DFT results

## In$_{4}$AlN$_{5}$ in I-4, tetragonal, V$_{N}^{×}$ center, nitrogen chemical potential at its upper limit
r²SCAN results
formation energy E$_{f}$: 0.7 eV

## CaSi$_{4}$O$_{9}$ in C2, monoclinic
a search for surface states (r2SCAN) results
calculated intrusion of filled surface bands into the bulk gap: 0.03 eV